Calculated properties

hexagonal germanium(IV) oxide, -3% uniaxial strain along [0001]; DD-r2SCANH; theoretical smallest valence-to-conduction band gap at the same k-point 7.562 eV; vs lab value: unstrained GeO2 (hexagonal, quartz type, P3121): band gap = 6.6 eV
CsO2I (C2/c, #15); HSEsol; theoretical smallest valence-to-conduction band gap at the same k-point 2.961 eV; 50th-percentile optical transition energy 8.784 eV
CaGa2Se2Te2 (Cccm, #66); r²SCAN; theoretical smallest valence-to-conduction band gap at the same k-point 1.417 eV
MgZn3SeSTe2 (Cm); evGW@r2SCAN; theoretical smallest valence-to-conduction band gap at the same k-point 2.887 eV
In6GaP4As3 (R3m); HSE; theoretical smallest valence-to-conduction band gap at the same k-point 0.815 eV
MgGe2Sn2O5 (Cm), on the lattice of MgCd2Sn2O5; HSE (remark: doubtful: a control may not isolate what it is meant to, or may not be quite as described); theoretical smallest valence-to-conduction band gap at the same k-point 2.247 eV; hole effective mass (harmonic mean over directions) 1.196 m0
Hf2PtS6 (C2/m), at 6 GPa; rVV10; theoretical smallest valence-to-conduction band gap at the same k-point 0.682 eV
In2ZrCl6 (P-31m, #162), at 3 GPa; HSE; theoretical smallest valence-to-conduction band gap at the same k-point 2.305 eV